DFT results

amorphous InGaZnO4 of low density (5.53 g/cm³), O atom (neighbours Zn at 1.95 Å (which has 4 O), In at 2.17 Å (3 O), In at 2.19 Å (5 O), In at 2.25 Å (5 O); 2.82 Å from the defect) at an O vacancy holding one H (charge 0; as H on metal; the missing O was bonded to 4 In; nearest metals In at 2.2 Å, In at 2.3 Å, In at 2.6 Å, In at 2.7 Å and Ga at 3.6 Å) by LAK on r2SCAN geometries (remark: not checked against measurements; a learned potential made the glass; this form is never the stable one in HSE06) → isotropic component of the ¹⁷O hyperfine tensor -94.0 MHz, ¹⁷O hyperfine principal value (smallest in magnitude) -77.0 MHz, intermediate-magnitude principal value of the ¹⁷O hyperfine tensor -77.0 MHz, ¹⁷O hyperfine principal value (largest in magnitude) -127 MHz